Calculated properties

At the r²SCAN level, hexagonal Mo2ZnN (No. 187) shows a ρ_calc of 8.93 g cm⁻³, an energy of cohesion of 4.57 eV/atom and an electronic density of states at the Fermi level N(EF) of 0.57 per eV per atom.
According to r²SCAN, rhombohedral CsTmO2 (No. 166) has a ρ_calc of 7.79 g cm⁻³ and a decomposition energy ΔEd (compound minus competing phases) of -7 meV per atom.
According to PBE, tetragonal LuMnC (No. 131) has a ρ_calc of 8.91 g cm⁻³, a decomposition energy ΔEd (compound minus competing phases) of 125 meV per atom, an energy of cohesion of 5.52 eV/atom and an electronic density of states at the Fermi level N(EF) of 0.52 per eV per atom.
According to PBE, orthorhombic La2HfO5 (No. 63) has a ρ_calc of 7.46 g cm⁻³ and an energy of cohesion of 7.06 eV/atom.
According to r²SCAN, cubic Zr2OsCu (No. 225) has a ρ_calc of 10.36 g cm⁻³, an energy of cohesion of 6.23 eV/atom and an electronic density of states at the Fermi level N(EF) of 0.58 per eV per atom.
According to PBE, monoclinic Lu3AlO6 (No. 14) has a ρ_calc of 9.11 g cm⁻³, a decomposition energy ΔEd (compound minus competing phases) of 102 meV per atom and an energy of cohesion of 6.77 eV/atom.
At the r²SCAN+rVV10 level, cubic Nb3Sb2Te5 (No. 217) shows a ρ_calc of 8.06 g cm⁻³, a decomposition energy ΔEd (compound minus competing phases) of -22 meV per atom and an energy of cohesion of 4.34 eV/atom.
At the r²SCAN level, rhombohedral KAgF6 (No. 166) shows a ρ_calc of 3.64 g cm⁻³, a decomposition energy ΔEd (compound minus competing phases) of 6 meV per atom and an energy of cohesion of 2.63 eV/atom.
At the r²SCAN level, zinc-blende aluminium arsenide (No. 216) shows a ρ_calc of 3.70 g cm⁻³, a decomposition energy ΔEd (compound minus competing phases) of -626 meV per atom and an energy of cohesion of 3.86 eV/atom. Measurements on AlAs (F-43m) find a density of 3.717 g/cm³ (zincblende, 300 K) and a cohesive energy of 3.78 eV per atom.
At the PBE level, rhombohedral Li8Pd9Pb3 (No. 166) shows a ρ_calc of 7.56 g cm⁻³, a decomposition energy ΔEd (compound minus competing phases) of 72 meV per atom, an energy of cohesion of 3.11 eV/atom and an electronic density of states at the Fermi level N(EF) of 0.34 per eV per atom.
According to r²SCAN, U2Ru5B4 (Pbam) has a ρ_calc of 12.29 g cm⁻³, a decomposition energy ΔEd (compound minus competing phases) of 177 meV per atom, an energy of cohesion of 6.47 eV/atom and an electronic density of states at the Fermi level N(EF) of 0.66 per eV per atom.
At the r²SCAN level, orthorhombic SrCaCu (No. 62) shows a ρ_calc of 3.08 g cm⁻³, an energy of cohesion of 2.65 eV/atom and an electronic density of states at the Fermi level N(EF) of 0.72 per eV per atom.
At the r²SCAN+U level, wurtzite manganous oxide shows a ρ_calc of 4.43 g cm⁻³ and a decomposition energy ΔEd (compound minus competing phases) of -101 meV per atom. Experimentally, MnO (manganosite, cubic, Fm-3m) has a density of 5.364 g/cm³ (specific gravity).
According to r²SCAN+U, Ba2YMoO6 (Immm) has a ρ_calc of 6.20 g cm⁻³ and a decomposition energy ΔEd (compound minus competing phases) of -29 meV per atom.
At the PBE level, TaSe2 (P6322) shows a ρ_calc of 7.79 g cm⁻³, a decomposition energy ΔEd (compound minus competing phases) of 214 meV per atom, an energy of cohesion of 5.07 eV/atom and an electronic density of states at the Fermi level N(EF) of 0.43 per eV per atom. As measured, TaSe2 (α) has a density of 8.6 g/cm³.
According to r²SCAN, tetragonal Fe4RuRh3 (No. 123) has a ρ_calc of 9.77 g cm⁻³, an energy of cohesion of 5.34 eV/atom and an electronic density of states at the Fermi level N(EF) of 0.39 per eV per atom.
At the r²SCAN level, Mg4Au (P213) shows a ρ_calc of 4.92 g cm⁻³, an energy of cohesion of 2.37 eV/atom and an electronic density of states at the Fermi level N(EF) of 0.311 per eV per atom.
According to r²SCAN+rVV10, monoclinic ZrI4 (zirconium(IV) iodide) (No. 15) has a ρ_calc of 4.88 g cm⁻³, a decomposition energy ΔEd (compound minus competing phases) of -124 meV per atom and an energy of cohesion of 3.42 eV/atom. When ZrI4 (phase not stated) is measured, the density is 4.85 g/cm³ (cubic) and the cohesive energy is 3.13 eV per atom (heats of formation).
According to r²SCAN, RbFeF3 (I4/mcm) has a ρ_calc of 4.56 g cm⁻³, a decomposition energy ΔEd (compound minus competing phases) of 6 meV per atom and an energy of cohesion of 4.29 eV/atom.
According to r²SCAN, CaSO4 (I41/a) has a ρ_calc of 3.31 g cm⁻³ and an energy of cohesion of 5.07 eV/atom. As measured, CaSO4 (CaSO4 II (anhydrite), Cmcm) has a density of 2.96 g/cm³. As measured, CaSO4 (Cmcm) has a cohesive energy of 2887.8 kJ/mol (298 K, standard enthalpy of atomisation).
At the r²SCAN level, LuAlB4 (Cmmm) shows a ρ_calc of 6.95 g cm⁻³, a decomposition energy ΔEd (compound minus competing phases) of -39 meV per atom, an energy of cohesion of 5.98 eV/atom and an electronic density of states at the Fermi level N(EF) of 0.11 per eV per atom.
According to r²SCAN+U, Li2Mn(SO4)F2 (P-1) has a ρ_calc of 3.16 g cm⁻³ and a decomposition energy ΔEd (compound minus competing phases) of 17 meV per atom.
At the PBE level, tetragonal TbB2C2 (No. 127) shows a ρ_calc of 6.58 g cm⁻³, a decomposition energy ΔEd (compound minus competing phases) of -30 meV per atom and an electronic density of states at the Fermi level N(EF) of 0.18 per eV per atom.
According to r²SCAN+rVV10, tetragonal Lu2CI2 (No. 115) has a ρ_calc of 7.68 g cm⁻³, a decomposition energy ΔEd (compound minus competing phases) of 355 meV per atom, an energy of cohesion of 4.77 eV/atom and an electronic density of states at the Fermi level N(EF) of 0.15 per eV per atom.